Relaxed structures from a DFT study of Mo(CO)6 adsorbed on bare GaAs(110)

They can include metastable forms and reference structures, such as a clean host or a free molecule. Learned potentials proposed many of the starting structures, and made any amorphous part.

A slab (As30C6Ga30MoO6), relaxed in r2SCAN+rVV10 with the first 24 atoms held:
73
Lattice="11.9803 0 0 0 11.2952 0 0 0 29" pbc="T T F"
As 1.997 1.584 5
As 5.99 1.583 5.001
As 9.984 1.584 5
As 1.997 7.231 5
As 5.99 7.231 5
As 9.984 7.231 5
Ga 0 0.397 5.671
Ga 3.993 0.396 5.671
Ga 7.987 0.396 5.671
Ga 0 6.044 5.671
Ga 3.993 6.044 5.671
Ga 7.987 6.044 5.671
Ga 1.996 2.787 7.159
Ga 5.99 2.787 7.159
Ga 9.984 2.787 7.159
As 0 4.211 7.239
As 3.993 4.21 7.239
As 7.987 4.21 7.239
Ga 1.997 8.434 7.158
Ga 5.99 8.434 7.159
Ga 9.984 8.434 7.158
As 0 9.858 7.238
As 3.994 9.858 7.238
As 7.987 9.858 7.238
Ga 0 0.003 9.227
As 1.998 1.434 9.233
As 5.99 1.433 9.232
As 9.983 1.434 9.233
Ga 0 5.643 9.235
Ga 3.994 5.643 9.233
Ga 7.987 5.643 9.232
As 1.997 7.077 9.23
As 5.99 7.078 9.234
As 9.984 7.077 9.23
Ga 3.994 11.293 9.232
Ga 7.987 11.293 9.232
As 0 4.212 11.235
As 3.991 4.213 11.225
As 7.99 4.213 11.224
As 0 9.858 11.211
As 3.996 9.853 11.223
As 7.985 9.853 11.223
Ga 1.998 2.788 11.308
Ga 5.991 2.795 11.298
Ga 9.983 2.788 11.308
Ga 1.994 8.437 11.297
Ga 5.99 8.426 11.314
Ga 9.987 8.437 11.297
Ga 0 0.385 12.784
Ga 3.986 0.389 12.788
Ga 7.995 0.389 12.788
Ga 3.983 6.029 12.814
Ga 7.998 6.029 12.814
Ga 0.001 6.054 12.796
As 5.99 1.572 13.447
As 1.992 1.573 13.465
As 9.989 1.573 13.465
As 1.994 7.248 13.455
As 5.991 7.223 13.466
As 9.987 7.248 13.454
O 8.186 4.387 14.946
O 3.799 4.387 14.961
C 4.58 4.293 15.797
C 7.41 4.293 15.786
O 5.998 0.985 17.122
C 5.999 2.124 17.15
Mo 6.001 4.184 17.25
C 6 6.239 17.392
O 6 7.374 17.488
C 4.535 4.107 18.703
C 7.48 4.107 18.689
O 3.718 4.071 19.497
O 8.305 4.07 19.474

A slab (As30C6Ga30MoO6), relaxed in r2SCAN+rVV10 with the first 24 atoms held:
73
Lattice="11.9803 0 0 0 11.2952 0 0 0 29" pbc="T T F"
As 1.997 1.584 5
As 5.99 1.583 5.001
As 9.984 1.584 5
As 1.997 7.231 5
As 5.99 7.231 5
As 9.984 7.231 5
Ga 0 0.397 5.671
Ga 3.993 0.396 5.671
Ga 7.987 0.396 5.671
Ga 0 6.044 5.671
Ga 3.993 6.044 5.671
Ga 7.987 6.044 5.671
Ga 1.996 2.787 7.159
Ga 5.99 2.787 7.159
Ga 9.984 2.787 7.159
As 0 4.211 7.239
As 3.993 4.21 7.239
As 7.987 4.21 7.239
Ga 1.997 8.434 7.158
Ga 5.99 8.434 7.159
Ga 9.984 8.434 7.158
As 0 9.858 7.238
As 3.994 9.858 7.238
As 7.987 9.858 7.238
As 1.997 1.43 9.23
As 5.99 1.432 9.234
As 9.983 1.43 9.23
Ga 3.994 5.647 9.232
Ga 7.986 5.647 9.232
Ga 0 5.653 9.227
As 1.998 7.083 9.233
As 5.99 7.082 9.234
As 9.983 7.083 9.233
Ga 0 11.291 9.234
Ga 3.994 11.291 9.232
Ga 7.986 11.291 9.232
As 0 4.213 11.211
As 3.996 4.209 11.224
As 7.985 4.209 11.223
As 0 9.861 11.235
As 3.991 9.861 11.224
As 7.989 9.861 11.224
Ga 1.994 2.793 11.296
Ga 5.99 2.783 11.31
Ga 9.987 2.793 11.296
Ga 1.998 8.437 11.307
Ga 5.99 8.444 11.304
Ga 9.983 8.437 11.307
Ga 0 0.408 12.794
Ga 3.982 0.385 12.811
Ga 7.999 0.385 12.811
Ga 0 6.035 12.784
Ga 3.987 6.04 12.792
Ga 7.993 6.04 12.792
As 1.993 1.603 13.453
As 5.99 1.579 13.459
As 9.988 1.603 13.453
As 1.991 7.224 13.465
As 5.99 7.223 13.457
As 9.989 7.224 13.465
O 3.804 10.066 14.959
O 8.185 10.068 14.956
C 4.582 10.03 15.802
C 7.408 10.033 15.8
C 5.992 0.778 17.301
O 6.004 6.813 17.309
C 6.001 7.952 17.279
Mo 5.996 10.014 17.264
O 5.989 1.916 17.352
C 4.521 10.022 18.709
C 7.473 10.031 18.707
O 3.696 10.034 19.495
O 8.299 10.05 19.493

A slab (As30C6Ga30MoO6), relaxed in r2SCAN+rVV10 with the first 24 atoms held:
73
Lattice="11.9803 0 0 0 11.2952 0 0 0 29" pbc="T T F"
As 1.997 1.584 5
As 5.99 1.583 5.001
As 9.984 1.584 5
As 1.997 7.231 5
As 5.99 7.231 5
As 9.984 7.231 5
Ga 0 0.397 5.671
Ga 3.993 0.396 5.671
Ga 7.987 0.396 5.671
Ga 0 6.044 5.671
Ga 3.993 6.044 5.671
Ga 7.987 6.044 5.671
Ga 1.996 2.787 7.159
Ga 5.99 2.787 7.159
Ga 9.984 2.787 7.159
As 0 4.211 7.239
As 3.993 4.21 7.239
As 7.987 4.21 7.239
Ga 1.997 8.434 7.158
Ga 5.99 8.434 7.159
Ga 9.984 8.434 7.158
As 0 9.858 7.238
As 3.994 9.858 7.238
As 7.987 9.858 7.238
As 1.997 1.431 9.234
As 5.99 1.43 9.23
As 9.984 1.43 9.23
Ga 0.001 5.647 9.233
Ga 3.993 5.646 9.233
Ga 7.987 5.652 9.227
As 1.997 7.081 9.232
As 5.989 7.082 9.233
As 9.985 7.082 9.233
Ga 0.001 11.291 9.232
Ga 3.993 11.291 9.232
Ga 7.987 11.291 9.234
As 0.003 4.207 11.223
As 3.992 4.207 11.223
As 7.987 4.212 11.211
As 3.996 9.861 11.224
As 7.987 9.86 11.235
As 11.978 9.86 11.224
Ga 1.997 2.78 11.312
Ga 5.994 2.791 11.297
Ga 9.981 2.791 11.297
Ga 1.997 8.442 11.301
Ga 5.989 8.436 11.308
Ga 9.985 8.436 11.308
Ga 4.005 0.383 12.812
Ga 7.987 0.407 12.795
Ga 11.97 0.382 12.813
Ga 4.001 6.038 12.79
Ga 7.987 6.034 12.784
Ga 11.974 6.038 12.79
As 1.997 1.576 13.463
As 5.994 1.602 13.453
As 9.981 1.601 13.454
As 1.997 7.221 13.453
As 5.996 7.222 13.465
As 9.979 7.223 13.465
O 11.786 10.046 14.961
O 4.198 10.055 14.955
C 0.588 9.983 15.799
C 3.419 9.993 15.795
O 2.031 6.725 17.203
C 2.022 7.864 17.208
C 1.992 0.689 17.345
Mo 2.006 9.926 17.257
O 1.984 1.826 17.416
C 0.539 9.871 18.709
C 3.482 9.904 18.701
O 11.702 9.84 19.503
O 4.304 9.9 19.49
